DFT results

Ag2HgGeS2Te2 (Aem2) / mBJ / median optical transition energy 4.255 eV
Lu2MoWN6 (R3) / GGA-PBEsol / median optical transition energy 3.293 eV